Computed values

| Formula | Symmetry | System | Functional | Shortest distance between the two Zr atoms [Å] |
|---|---|---|---|---|
| Sn₇ZrPt₈ | Pmm2, No. 25 | middle pair | r²SCAN | 4.172 |